formula, system, functional, remark, result
"HfO2(-111) (monoclinic, hydroxylated, 2.3 terminal OH nm⁻² + 2.3 bridging OH nm⁻²)", "N atom (in C6H18N3Zr; bonded to 2 C and Zr, and to Hf of the surface; one of 2 alike) of reacted Zr(NMe2)4 (split into C6H18N3Zr (on Hf and O) and C2H7N (with H from the slab, with no bond to the surface)), adsorbed at a surface density of 0.76 × 10¹⁴ per cm²", r2SCAN ΔSCF on r2SCAN+rVV10 geometries, "its lab check passed, but had no case like this; other products may be lower", N 1s core-electron binding energy (CEBE) from the adsorbate-free substrate's vacuum level on a scale anchored to one measured line 403.02 eV
α-cristobalite SiO2(101) surface with 4.9 single silanol groups per nm², "N atom (in C4H12NOSi; bonded to 2 C and Si; accepting an H bond from O) of the adsorbed product of the step O-SiMe2(NMe2)* + N2O → O-SiMe(NMe2)(OMe)* + N2 (earlier: SiMe2(NMe2)2 binds at O-H and loses NMe2 as HNMe2), adsorbed at a surface density of 0.61 × 10¹⁴ per cm²", PBEsol ΔSCF on r2SCAN+rVV10 geometries, "its lab check passed, but had no case like this; the product may have lower forms", N 1s core-electron binding energy (CEBE) from the adsorbate-free substrate's vacuum level on a scale anchored to one measured line 404.82 eV
pristine NiAl(110), "N atom (bonded to 2 Ni and 3 Al of the surface) of reacted NF3 (split into N (on Al and Ni) and 3 × F (on Al)), adsorbed at a surface density of 1.08 × 10¹⁴ per cm²", RPBE ΔSCF on r2SCAN+rVV10 geometries, "its lab check passed, but had no case like this; other products may be lower", N 1s core-electron binding energy (CEBE) from EF on a scale anchored to one measured line 396.60 eV
β-Si3N4(0001) surface with 6.0 NH2 and 6.0 NH groups per nm², "N atom (in ClH3NSi; bonded to 2 H and Si; accepting an H bond from N) of the adsorbed product of the step N-SiHCl2* + NH3 → N-SiHCl(NH2)* + HCl (earlier: SiHCl3 binds at N-H and loses Cl as HCl), adsorbed at a surface density of 0.67 × 10¹⁴ per cm²", r2SCAN ΔSCF on r2SCAN+rVV10 geometries, "its lab check passed, but had no case like this; the product may have lower forms", N 1s core-electron binding energy (CEBE) from the adsorbate-free substrate's vacuum level on a scale anchored to one measured line 403.39 eV; XPS chemical shift of N 1s from the substrate component 2.97 eV; initial-state component of the N 1s binding energy shift with respect to the substrate line 1.63 eV; final-state contribution to the N 1s core-level shift relative to the substrate peak 1.34 eV
(2×2)-O_hcp/Ru(0001) at θ_O = 0.25, "N atom (bonded to 2 N, and to 2 Ru of the surface) of intact adsorbed benzotriazole, adsorbed at a surface density of 0.99 × 10¹⁴ per cm²", RPBE ΔSCF on r2SCAN+rVV10 geometries, "its lab check passed, but had no case like this", N 1s core-electron binding energy (CEBE) from EF on a scale anchored to one measured line 400.42 eV
"gaseous 1,4-di-tert-butyl-1,4-diazabutadiene (tBu-dad)", "N atom (bonded to 2 C; one of 2 alike), isolated molecule", RPBE ΔSCF on r2SCAN+rVV10 geometries, -, "EB(N 1s) (E_vac = 0, calibrated to one experimental line) 403.76 eV; ΔBE(N 1s) vs. gas-phase NH3 (reference N bonded to 3 H) -1.76 eV"
hydroxyl-covered monoclinic ZrO2(-111) with a bridging OH density of 4.5 × 10¹⁴ cm⁻², "N atom (in C11H24HfN3; bonded to 2 C and Hf; N-C 1.43 to 1.44 Å, N-Hf 2.10 Å) of reacted HfCp(NMe2)3 (turned into C11H24HfN3 (with H from the slab, on O)), adsorbed at a surface density of 0.75 × 10¹⁴ per cm²", HSE06 ΔSCF on r2SCAN+rVV10 geometries, "its lab check passed, but had no case like this; other products may be lower", N 1s core-electron binding energy (CEBE) from the adsorbate-free substrate's vacuum level on a scale anchored to one measured line 402.04 eV
pristine GaN(10-10), "surface N atom (bonded to 3 Ga, and to Si of the adsorbate; 0.1 Å above the adsorbate-free surface's top heavy atom) beside reacted SiH2Cl2 (split into ClH2Si (on Ga and N) and Cl (on Ga)), adsorbed at a surface density of 1.01 × 10¹⁴ per cm²", HSE06 ΔSCF on r2SCAN+rVV10 geometries, "its lab check passed, but had no case like this; other products may be lower", N 1s core-electron binding energy (CEBE) from the adsorbate-free substrate's vacuum level on a scale anchored to one measured line 402.63 eV; XPS chemical shift of N 1s from the substrate component 0.84 eV
gaseous benzotriazole, "N atom (bonded to H, C and N), isolated molecular species", PBEsol ΔSCF on r2SCAN+rVV10 geometries, -, "EB(N 1s) (E_vac = 0, calibrated to one experimental line) 406.98 eV; ΔBE(N 1s) vs. gas-phase NH3 (reference N bonded to 3 H) 1.46 eV"
clean Si(100)-p(2×2) with buckled dimers, "N atom (bonded to 2 C and Al, and to Si of the surface; one of 2 alike) of intact adsorbed Al(NMe2)3, adsorbed at a surface density of 0.85 × 10¹⁴ per cm²", r2SCAN ΔSCF on r2SCAN+rVV10 geometries, "its lab check passed, but had no case like this", N 1s core-electron binding energy (CEBE) from the adsorbate-free substrate's vacuum level on a scale anchored to one measured line 404.67 eV
pristine RuAl(110), "N atom (bonded to 2 N, and to Ru of the surface) of intact adsorbed benzotriazole, adsorbed at a surface density of 1.00 × 10¹⁴ per cm²", r2SCAN ΔSCF on r2SCAN+rVV10 geometries, "its lab check passed, but had no case like this", N 1s core-electron binding energy (CEBE) from EF on a scale anchored to one measured line 399.55 eV
pristine Cu(111), "N atom (in C6H18N3Ti; bonded to 2 C and Ti; one of 3 alike) of the adsorbed product of the step Ti(NMe2)4 → Ti(NMe2)3* + NMe2*, adsorbed at a surface density of 1.14 × 10¹⁴ per cm²", RPBE ΔSCF on r2SCAN+rVV10 geometries, "its lab check passed, but had no case like this; the product may have lower forms", N 1s core-electron binding energy (CEBE) from EF on a scale anchored to one measured line 398.08 eV